crystal & method & remark & result \\
\hline
amorphous Sb42P10Te30Se18 & r2SCAN with HSE06's shift & a learned potential made the glass; this method failed a lab check: Tauc gap, between like materials & calculated Tauc gap energy E_T 0.614 eV \\
amorphous (HfO2)0.751(Al2O3)0.105(SiO2)0.144 & r2SCAN with HSE06's shift & a learned potential made the glass & calculated Tauc gap energy E_T 5.791 eV; index of refraction at 633 nm 1.940 \\
amorphous (TiO2)0.83(Ta2O5)0.17 & r2SCAN with HSE06's shift & a learned potential made the glass & calculated Tauc gap energy E_T 4.154 eV; index of refraction at 633 nm 2.312 \\
amorphous Y0.73Hf0.21Al0.06O0.803N0.535 & r2SCAN with HSE06's shift & a learned potential made the glass & calculated Tauc gap energy E_T 3.288 eV; index of refraction at 633 nm 2.279 \\
amorphous (SnO2)0.857(Ga2O3)0.097(In2O3)0.046 & r2SCAN with HSE06's shift & a learned potential made the glass & calculated Tauc gap energy E_T 2.358 eV; index of refraction at 633 nm 2.029 \\
amorphous (HfO2)0.964(La2O3)0.036 & r2SCAN with HSE06's shift & a learned potential made the glass & calculated Tauc gap energy E_T 5.428 eV; index of refraction at 633 nm 2.086 \\
amorphous As35Se65 & r2SCAN with HSE06's shift & a learned potential made the glass; this method failed a lab check: Tauc gap, between like materials & calculated Tauc gap energy E_T 1.575 eV \\
amorphous Si14Te30S56 & r2SCAN with HSE06's shift & a learned potential made the glass; this method failed a lab check: Tauc gap, between like materials & calculated Tauc gap energy E_T 1.068 eV \\
amorphous (ZrO2)0.842(SiO2)0.105(Ta2O5)0.053 & r2SCAN with HSE06's shift & a learned potential made the glass & calculated Tauc gap energy E_T 4.993 eV; index of refraction at 633 nm 2.149 \\
amorphous (SiO2)0.864(Al2O3)0.102(B2O3)0.034 & r2SCAN with HSE06's shift & a learned potential made the glass & calculated Tauc gap energy E_T 6.924 eV; index of refraction at 633 nm 1.486 \\
amorphous (Nb2O5)0.613(HfO2)0.387 & r2SCAN with HSE06's shift & a learned potential made the glass & calculated Tauc gap energy E_T 4.284 eV; index of refraction at 633 nm 2.107 \\
amorphous Si0.5La0.31Zr0.19O0.942N0.602 & r2SCAN with HSE06's shift & a learned potential made the glass & calculated Tauc gap energy E_T 3.955 eV; index of refraction at 633 nm 2.051 \\
amorphous (SiO2)0.446(B2O3)0.178(CaO)0.28(Al2O3)0.096 & r2SCAN with HSE06's shift & a learned potential made the glass & calculated Tauc gap energy E_T 6.931 eV; index of refraction at 633 nm 1.551 \\
amorphous Hf62Al24La14 oxide & r2SCAN with HSE06's shift & a learned potential made the glass & calculated Tauc gap energy E_T 5.668 eV; index of refraction at 633 nm 2.013 \\
amorphous (Bi2O3)0.398(PbO)0.496(Ta2O5)0.105 & r2SCAN with HSE06's shift & a learned potential made the glass & calculated Tauc gap energy E_T 3.161 eV; index of refraction at 633 nm 2.280 \\
amorphous (Nb2O5)0.248(Ta2O5)0.17(TiO2)0.227(TeO2)0.355 & r2SCAN with HSE06's shift & a learned potential made the glass & calculated Tauc gap energy E_T 3.925 eV; index of refraction at 633 nm 2.168 \\